First-principles data

Q: What does ωB97M-V//ωB97X-D3(BJ) give for the gas-phase dissociative electron attachment e⁻ + Hnacnac → CH3NHCCHC(CH3)NCH3 + CH3⁻ (parent molecule: N,N'-dimethyl-2,4-pentanediimine (enamine)) (remark: not checked against measurements)?
A: The thermochemical threshold energy at 0 K is 4.25 eV.

Task: estimate the ωB97X-D3(BJ) result for gaseous IrF2(NH2)⁻ (doublet, anion of: amidodifluoroiridium).
Answer: Hirshfeld charge on the Ir atom 0.00 e, Hirshfeld charge on each F atom -0.38 e, Hirshfeld charge on the amido ligand -0.25 e, Hirshfeld spin population on the Ir atom 0.88, Hirshfeld spin population on each F atom 0.07 and Hirshfeld spin population on the amido ligand -0.01

Q: What does r2SCAN give for a Ga atom (bonded to 4 O; 3.70 Å from the defect) at interstitial H (charge +1; as a hydroxyl; nearest metals Zn at 2.6 Å, In at 2.6 Å, In at 2.7 Å, Zn at 2.9 Å and Zn at 3.1 Å) in a-InGaZnO4 at a low density of 5.24 g/cm³ (remark: such values missed their lab check; a learned potential made the glass)?
A: The quadrupole coupling C_Q of ⁷¹Ga is 19.3 MHz and the field-gradient asymmetry η is 0.35.

Q: What does TASK on r2SCAN geometries give for the 3C polytype of SiC (F-43m) with antimony substituting for 3.7% of the carbon at a dopant density of 1.8×10²¹ cm⁻³ (non-SOC calculation, ordered array of neutral impurities, host at its undoped r2SCAN lattice constants) (remark: not checked against measurements; the valence band edge is ill-defined)?
A: The calculated mean energy of the impurity band in the gap (above the valence band edge) is 0.40 eV, the calculated bottom of the impurity band in the gap (above the valence band edge) is -0.02 eV, the calculated top of the impurity band in the gap (above the valence band edge) is 0.78 eV, the filling of the impurity band in the gap is 100 %, the share on Sb of the impurity band in the gap is 33 % and the share on Sb's neighbors of the impurity band in the gap is 13 %.

Q: What does r2SCAN+rVV10 give for RuO4 adsorbed on a full inhibitor layer of ethanethiol (bound by EtSH → C2H5S* + ½ H2; 5.0 per nm²), less one molecule per cell, on bare (100) face of TiN (surface cell area 1.78 nm²) (remark: not checked against measurements)?
A: The molecular adsorption energy (negative if bound) is -6.78 eV.

Q: What does optB88-vdW//r2SCAN+rVV10 give for the reaction H2 → H* + H* on pristine Rh(111) (surface cell area 0.99 nm²) (remark: not checked against measurements; its electronic state is in doubt; r2SCAN+rVV10's magnetism here may be an artefact)?
A: The reaction energy (from the separated reactants to the adsorbed products) is -0.87 eV.

Task: estimate the r2SCAN+rVV10 result for Co_2/Gr (not reacted with the substrate) (remark: this method missed its lab check).
Answer: energy of the heaped or upright form less the flat-lying form -0.55 eV

Task: estimate the rev-vdW-DF2 result for HCHO(a) → HCO(a) + H(a) on the Si-terminated (111) face of NiSi2.
Answer: C-H distance in the transition state (breaking bond) 1.60 Å, magnitude of the transition state's imaginary frequency (rigid slab) 870 cm-1, net Bader charge on the adsorbate in the transition state -1.26 e and zero-point correction to the forward barrier -0.15 eV